First-principles data

compound & symmetry & system & theory & remark & result \\
\hline
trigonal ZrTiVN3 (zirconium titanium vanadium nitride) & P-3m1 & P-3m1 ordering, 33% unlike pairs & optB86b-vdW & - & density of states within about 0.4 eV of the Fermi level 0.561 states/eV per atom \\
triclinic C10H6Cl2AgI4N2 & P-1 & in the unit cell of C10H6Cl2CuI4N2 & vdW-DF-C09 & - & density of states within about 0.4 eV of the Fermi level 0.115 states/eV per atom \\
HfTiCr4 & Pmma & - & HSE06 hybrid DFT & - & density of states within about 0.4 eV of the Fermi level 0.432 states/eV per atom \\
Hf2Ir2Co2InGa & I-4 & - & r2SCAN meta-GGA & - & density of states within about 0.4 eV of the Fermi level 0.297 states/eV per atom; spin polarisation near the Fermi level 49.89 %; largest spin moment on one atom 1.352 μB \\
trigonal Sn6Ge5Si & P3m1 & ε_biax = -2.4% in the (0001) plane & GGA-PBEsol & - & density of states within about 0.4 eV of the Fermi level 0.224 states/eV per atom; mean in-plane stress, positive in tension -2.482 GPa \\
tetragonal Ba3Bi2O7 (barium bismuth oxide) & I4/mmm & ε_biax = +2% in the (001) plane & SCAN+rVV10 & - & density of states within about 0.4 eV of the Fermi level 0.143 states/eV per atom \\
triclinic Ti9O17 (titanium oxide) & P-1 & ε_biax = +1% in the (010) plane & GGA-PBEsol & - & density of states within about 0.4 eV of the Fermi level 0.509 states/eV per atom; energy relative to the unstrained cell 2.324 meV/atom; mean in-plane stress, positive in tension 3.407 GPa \\
trigonal WMo2TiSe8 (tungsten molybdenum titanium selenide) & P3m1 & uniaxial strain ε = +3.6% along [11-20] & optB86b-vdW & - & density of states within about 0.4 eV of the Fermi level 0.183 states/eV per atom \\
PbAs & C2/m & -4.5% uniaxial strain along [001], other dimensions held & r2SCAN+rVV10 & - & density of states within about 0.4 eV of the Fermi level 0.175 states/eV per atom; energy relative to the unstrained cell 16.13 meV/atom; uniaxial stress, positive in tension -4.156 GPa \\
orthorhombic Ti2WMoS8 (titanium tungsten molybdenum sulfide) & Imm2 & - & DFT-LDA & - & density of states within about 0.4 eV of the Fermi level 0.278 states/eV per atom \\
orthorhombic Cu2CoGaSe4 (copper cobalt gallium selenide) & Fmm2 & magnetic ordering: UUD & vdW-DF2 & - & density of states within about 0.4 eV of the Fermi level 0.509 states/eV per atom; spin polarisation near the Fermi level 4.41 %; largest spin moment on one atom 1.727 μB; energy relative to the parallel start 16.66 meV per Co atom \\
tetragonal NbRu5CoAl5 intermetallic & I-4m2 & pressure: 6 GPa & GGA-PBEsol & - & density of states within about 0.4 eV of the Fermi level 0.568 states/eV per atom \\
tetragonal Ti8AgAuGa6 intermetallic & I4/mmm & - & mBEEF & - & density of states within about 0.4 eV of the Fermi level 0.754 states/eV per atom \\
orthorhombic V11Co intermetallic & Immm & +2.4% strain along the [001] axis, no transverse cell relaxation & GGA-PBEsol & - & density of states within about 0.4 eV of the Fermi level 1.311 states/eV per atom; energy relative to the unstrained cell 6.073 meV/atom; uniaxial stress, positive in tension 5.970 GPa \\
MnFe8Pt2Pd & Amm2 & +6.75% shear strain between [001] and [010] & r2SCAN+rVV10 & not the ground state; doubtful: the cells may differ in a second way, such as a distortion that only some of them made, so their differences needn't come from the stated change & density of states within about 0.4 eV of the Fermi level 0.667 states/eV per atom \\
SrMnNiGe2 & F222 & F222 order & r2SCAN meta-GGA & - & density of states within about 0.4 eV of the Fermi level 0.519 states/eV per atom; spin polarisation near the Fermi level 6.95 %; largest spin moment on one atom 3.867 μB; energy relative to the I-4m2 order 17.41 meV/atom \\